DFT results

According to DFT (PBEsol), ZrTi$_2$NiSi$_4$ (Pm, #6) has a mean Ni-site bond distance (CN = 6) of 2.478 Å.
At the DFT (PBE) level, In$_2$Ni$_3$Sn$_2$ (C2/m, #12) shows a mean Ni-site bond distance (CN = 6) of 2.670 Å.
According to DFT (PBEsol), NiTi$_2$S$_2$Se$_2$ (C2/m, #12) has a mean Ni-site bond distance (CN = 6) of 2.384 Å.
At the DFT (PBEsol) level, Li3Al2NiO6 (C2/m) shows a mean Ni-site bond distance (CN = 6) of 1.963 Å.